First-principles data

Task: estimate the r2SCAN+rVV10 result for a C atom (in a molecule with no bond to the surface; bonded to 2 H, N and C) of intact adsorbed BuNH2 on amorphous SiO2 with 4.1 OH per nm² (coverage 0.69 per nm²) (remark: one small patch, and a learned potential made the glass; the surface is metastable, as it has a lower form).
Answer: shortest C-H bond distance 1.09 Å, d<sub>max</sub>(C–H) 1.10 Å, C-N bond distance 1.48 Å, C–C bond length 1.52 Å and height relative to the topmost heavy atom of the surface before adsorption 0.6 Å